| Compound | Space group | Functional | Result |
|---|---|---|---|
| barium cadmium sulfide BaCd2S3 | Cmc21, orthorhombic | r2SCAN+rVV10 shifted to the HSE06 gap | theoretical absorption onset relative to the band gap 0.08 eV; direct absorption edge (α = 10 μm⁻¹) 3.71 eV; direct-transition absorption coefficient α(589 nm) 0.00 per μm; limiting efficiency of a 0.5-micrometre-thick solar cell based on the direct absorption spectrum 7.2 % |
| rubidium holmium thulium sulfide Rb3HoTm2S6 | C2/m, monoclinic | r2SCAN+rVV10 | heat of formation -2.18 eV atom⁻¹ |
| silver antimonide Ag8Sb | I4/mmm, tetragonal | r²SCAN | volume 18.2 Å³/atom |
| Y4CuZn2Ga intermetallic | R-3m, rhombohedral | r²SCAN | CIELAB lightness 75; CIE a* 0.00; color parameter b* 0.00; CIELAB chroma 1 |
| zirconium zinc antimonide ZrZnSb2 | P4/mmm, tetragonal | HSE06 | theoretical bandgap energy 0.00 eV |
| yttrium plutonium oxide Y6PuO12 | R-3, rhombohedral | r²SCAN | m* of holes parallel to the (001) plane 23 mₑ; effective mass of holes in the c direction 14 mₑ |
| SrLa4Te6 | Cmcm | r2SCAN+rVV10 | heat of formation -1.85 eV atom⁻¹ |
| cerium platinum chloride CePtCl6 | C2/m, monoclinic | r2SCAN+rVV10 | convex hull distance ΔE_hull 122 meV per atom; cohesive energy of the solid 3.87 eV atom⁻¹; density 4.18 g cm⁻³; E_form (SOC) -1.576 eV atom⁻¹ |
| SrZn3 | Pnma | r²SCAN | partial DOS of Sr 4d states at EF per eV and Sr atom 0.85; partial DOS of Zn 3d states at EF per eV and Zn atom 0.006 |
| rubidium lanthanum fluoride RbLaF4 | Pnma, orthorhombic | r²SCAN | mean Bader atomic volume of rubidium 24.2 Å^3; mean Bader atomic volume of lanthanum 17.4 Å^3; mean Bader atomic volume of fluorine 14.7 Å^3 |
| thallium mercury technetium chloride TlHg2TcCl8 | P-1, triclinic | r2SCAN+rVV10 | magnitude of the Tc spin magnetic moment with spin-orbit coupling 1.44 μ_B |
| bismuth magnesium rhodium oxide Bi2MgRhO6 | P21/c, monoclinic | r²SCAN | DOS(EF) (with SOC) 0.25 per eV per atom |
| C12H8Br2CoN4 | P-1, triclinic | r2SCAN+rVV10 | stiffness matrix element C44 5.2 GPa; stiffness matrix element C55 1.9 GPa; stiffness matrix element C66 1.6 GPa; stiffness matrix element C14 -0.3 GPa; stiffness matrix element C15 -1.9 GPa; stiffness matrix element C16 0.0 GPa |
| Yb2Pd2Cd intermetallic | P4/mbm, tetragonal | r²SCAN | electronic density of states at the Fermi level N(EF) 0.99 per eV per atom |
| TiTaBi intermetallic | P4/nmm, tetragonal | r2SCAN+rVV10 | ρλ along the worst axis 149 ×10⁻¹⁶ Ω m² |
| calcium palladium oxide CaPd3O4 | Pm-3n, cubic | r²SCAN | partial DOS of Ca 3d states at EF per eV and Ca atom 0.003; partial DOS of Pd 4d states at EF per eV and Pd atom 0.26; partial DOS of O 2p states at EF per eV and O atom 0.048 |